Computed values

We ran DFT-HSE06 on a Sb dopant on an As site in CaYNi₂As₂ (calcium yttrium nickel arsenide) (P3̄m1, no. 164) (25% Sb doping) and found that its near-Fermi-level density of states (DOS, window half-width ≈ 0.4 eV) is 0.289 states/eV per atom. We ran DFT-r2SCAN on Fr8Pd4SbAs3 (Imm2) and found that its near-Fermi-level density of states (DOS, window half-width ≈ 0.4 eV) is 0.566 states/eV per atom and its E_mix (ref. Fr₂PdAs and Fr₂PdSb, both Amm2) is -7.068 meV/atom. We ran DFT-r2SCAN on TaNb₂W₃C₃ (tantalum niobium tungsten carbide) (P3m1, no. 156) and found that its near-Fermi-level density of states (DOS, window half-width ≈ 0.4 eV) is 0.347 states/eV per atom. We ran rev-vdW-DF2 on a Ba dopant on a Ca site in Ca-Ni-Al compound CaNi₃Al₂ (P6/mmm, no. 191) (site fraction 1/6) and found that its near-Fermi-level density of states (DOS, window half-width ≈ 0.4 eV) is 0.455 states/eV per atom. When a Zr dopant on a Nb site (site 3 of 3) in BaNb₇O₉ (barium niobium oxide) (P4/mmm, no. 123) (site fraction 1/14) is calculated with DFT-HSE06, the near-Fermi-level density of states (DOS, window half-width ≈ 0.4 eV) is 0.152 states/eV per atom. When a neutral vacancy on the In sublattice in Mg-La-Zn-In compound MgLaZnIn₂ (I4̄m2, no. 119) (supercell size: 25 atoms) is calculated with DFT-HSE06, the near-Fermi-level density of states (DOS, window half-width ≈ 0.4 eV) is 0.382 states/eV per atom. When a neutral H interstitial defect in BaCoO₂ (barium cobalt oxide) (P3₁21, no. 152) (supercell size: 36 atoms) is calculated with DFT-PBEsol, the near-Fermi-level density of states (DOS, window half-width ≈ 0.4 eV) is 0.557 states/eV per atom, the spin polarization near the Fermi level is -83.17 %, the net spin magnetization integrated over the cell is 26 Bohr magnetons and the maximum spin magnetic moment on a single atom is 2.344 Bohr magnetons. When the Nb-Pd-Au compound Nb₉Pd₂₆Au (I4/mmm, no. 139) is calculated with DFT-r2SCAN, the near-Fermi-level density of states (DOS, window half-width ≈ 0.4 eV) is 0.483 states/eV per atom.